First-principles data

Q: What does B2GP-PLYP-D3(BJ)//ωB97X-D3(BJ) give for the gas-phase dissociative ionization e⁻ + Rh(OH)3 → Rh(OH)2 + OH⁺ + 2 e⁻ (remark: not checked against measurements)?
A: The minimum energy thermochemically required for the reaction at 0 K is 15.80 eV.